DFT results

| formula | symmetry | case | functional | remark | result |
|---|---|---|---|---|---|
| α-quartz GeO2 | P3121 | H at an interstitial site, charge +1, C1 symmetry, local vibrational mode: the highest of 3, mainly a stretch of O-H | PBEsol at r²SCAN's lattice | rough, as the stretch pulls hard on its neighbours | vibrational frequency in the harmonic approximation 2866 cm⁻¹ |
| reaction TaBr* → Ta* + Br* on Si-terminated TaSi2(10-12) precovered with 3.9 Cl per nm² | - | in-plane cell area 1.53 nm² | harmonic transition-state theory on rev-vdW-DF2 | this method missed its lab check on clean surfaces' barriers; the layer rearranges into a higher form than its reference, and a lower one may exist; only an estimate, as no saddle converged | log10 k_fwd (s⁻¹) at 200 °C -7.6; log10 k_fwd (s⁻¹) at 300 °C -4.2; log10 k_fwd (s⁻¹) at 400 °C -1.7 |
| OH-terminated m-HfO2(-111) (terminal OH: 2.3 nm⁻², bridging OH: 2.3 nm⁻²) | - | N atom (in C10H24N3W; bonded to C and W) of the adsorbed product of the step O-H* + W(NtBu)2(NMe2)2 → O-W(NtBu)2(NMe2)* + HNMe2, areal coverage of 0.76 per square nanometer | HSE06 ΔSCF on r²SCAN+rVV10 geometries | its lab check passed, but had no case like this; the product may have lower forms | N 1s core-level binding energy (CLBE, from the surface's pre-adsorption vacuum level, aligned to one measured peak) 402.50 eV |
| aqueous conversion of [ReO3(H2PO4)(H2O)2] (distorted octahedral, singlet, ligand bound by 1 phosphoryl O, protonated at phosphoryl O ×2) to [ReO3(H2PO4)(H2O)] (trigonal bipyramidal, singlet, ligand bound by 1 phosphoryl O, protonated at phosphoryl O ×2) | - | balanced by liquid water; ligand, in any protonation state: phosphate | LC-ωPBE-D3(BJ)/SMD//B3LYP-D4 with no outer waters | not checked against measurements | standard-state Gibbs free energy change (25 °C) 7.9 kJ mol⁻¹ |
| α-cristobalite SiO2(101) surface with 4.9 single silanol groups per nm² | - | band of the skeletal bend at CH bonded to two C and Ir (mixed with the rock of CH2 bonded to two C; the highest in wavenumber of 4 such; one mode per cell) at the reacting site after the step O-H* + Ir(MeCp)(chd) → O-Ir(chd)* + MeCpH (chd = 1,3-cyclohexadiene), in-plane cell area of 1.6 nm² | rev-vdW-DF2 | not checked against measurements; the product may have lower forms | infrared intensity per cell for polarization perpendicular to the surface 0.0 km/mol |
| In-Ga-Zn oxide (amorphous, 1:3:2 metal atomic ratio) | - | Zn atom (bonded to 4 O; 3.68 Å from the defect) at interstitial H (charge -1; as H on metal; nearest metals Ga at 1.6 Å, Zn at 2.3 Å, Zn at 2.4 Å, Ga at 2.7 Å and Zn at 3.1 Å) | r2SCAN | not checked against measurements; a learned potential made the glass; usually not the lowest form at this charge; without the cell's charged background, about 0.2 eV higher per unit of positive charge; with the core hole its sign may differ | initial-state Zn 1s core-level shift (CLS) from the mean Zn binding energy in the defect-free film -0.04 eV; initial-state Zn 1s core-level shift (CLS) from the same atom's binding energy in the pristine structure -0.09 eV |
| subsurface interstitial H under the ferromagnetic Ni(111) surface | - | the most weakly bound atom of an adsorbed layer of 10.5 H atoms/nm² (5 per cell), with the others left on the surface, most stable site up to 2.15 Å deep | r²SCAN+rVV10 on rescaled rev-vdW-DF2 geometries | the same calculation in rev-vdW-DF2 missed its lab check on pure metals | energy relative to adsorbed H 0.63 eV |
| one adsorbed tin atom on a dimerized Si(100)-(2×1) surface whose dimer atoms each carry a single hydrogen atom | - | - | transition-state theory on HSE06//r²SCAN+rVV10 | the same calculation in r2SCAN+rVV10 missed its lab check on barriers; assumes that the spin changes freely along the path; the prefactor is assumed, and may be tenfold off | single-path hopping rate in the most favorable direction at 25 °C 7.6e-15 s⁻¹; single-path hopping rate in the most favorable direction at 100 °C 2.4e-09 s⁻¹; single-path hopping rate in the most favorable direction at 250 °C 0.0050 s⁻¹; single-path hopping rate in the most favorable direction at 400 °C 17 s⁻¹ |
| reaction Ir(hfac)(CO)2* → Ir(hfac)(CO)* + CO* on Ir(211) precovered with 7.7 CO per nm² | - | 1.82 nm² cell, hfac: hexafluoroacetylacetonate | rev-vdW-DF2 | this method missed its lab check on clean surfaces' barriers; it may split as it lands | activation energy (E_a) relative to the adsorbed reactant state 0.17 eV |
| reaction Al(hfac)Cl2* → Al(hfac)Cl* + Cl* on Al/Cu-terminated θ-CuAl2(101) | - | hfac: hexafluoroacetylacetonate | harmonic transition-state theory on r²SCAN+rVV10//rev-vdW-DF2 | the same calculation in rev-vdW-DF2 missed its lab check on barriers; an earlier saddle may be higher | common logarithm of the rate constant of the back reaction in s⁻¹ per site, at 300 °C and unit coverages 5.1; log10 of the reaction probability per gas-surface collision at 300 °C 0.0 |
| clean GaP(110) | - | etch step *PH2 + *PH → *P + PH3(g) (PH3 forming from PH2 and a neighbouring PH; once the site has reacted with 3 HBr), simulation cell of 1.25 nm² | rev-vdW-DF2//r²SCAN+rVV10 | not checked against measurements; the initial surface may have a lower form; the product's form varies between like surfaces | E(TS) − E(adsorbed products) 0.80 eV |
| product complex of the vapor-phase ligand redistribution ReF6 + AlH(CH3)2 → ReHF5 + Al(CH3)2F | - | spin-1/2 state | ωB97X-D3(BJ) | - | ΔS with respect to the free reactants at 298 K and 1 bar -172.3 J/(mol K); additional inter-reactant F–Al bond distance 1.85 angstrom; MBO(F–Al) for the additional bond between reactants 1 and 2 0.53; Σq_Hirshfeld (atoms of reactant 1) -0.19 e; integrated spin density on the atoms of reactant 1 1.00 |